Calculated properties

Compound & Symmetry & Method & Result \\
\hline
Ba2CuF6 & Cmce & DFT-r2SCAN & highest phonon frequency 552 cm-1; highest longitudinal phonon frequency at gamma 552 cm-1; mean phonon frequency 210 cm-1; Debye temperature of the mean phonon frequency 404 K; widest phonon gap 45 cm-1; zero point energy 39.1 meV/atom \\
FeCo3Ga2 & P4/mmm & DFT-r2SCAN & highest phonon frequency 308 cm-1; mean phonon frequency 206 cm-1; Debye temperature of the mean phonon frequency 394 K; widest phonon gap 0 cm-1; zero point energy 38.2 meV/atom; isochoric specific heat at 298 K 0.369 J/(g K) \\
triclinic C$_{18}$H$_{20}$MnN$_4$O$_8$ & P$\bar{1}$ & r2SCAN+rVV10 & highest phonon frequency 3435 cm-1; highest longitudinal phonon frequency at gamma 3435 cm-1; mean phonon frequency 1097 cm-1; Debye temperature of the mean phonon frequency 2104 K; widest phonon gap 768 cm-1; zero point energy 204.0 meV/atom \\
cubic Zn(NO$_3$)$_2$ & Pa$\bar{3}$ & DFT-r2SCAN & highest phonon frequency 1486 cm-1; highest longitudinal phonon frequency at gamma 1478 cm-1; mean phonon frequency 559 cm-1; Debye temperature of the mean phonon frequency 1073 K; widest phonon gap 445 cm-1; zero point energy 104.0 meV/atom \\